Computed values

Q: What does PBE0-D3(BJ) on r2SCAN+rVV10 geometries give for one He atom in LaAlO₃ (amorphous) (at one cell's lowest site, centred 2.56 Å from the nearest atom of the undisturbed glass, closest contacts He to O 2.62 Å and He to O 2.63 Å) (remark: not checked against measurements; a learned potential made the glass)?
A: The dissolution energy (referenced to the free gas, negative if favorable) is 0.10 eV.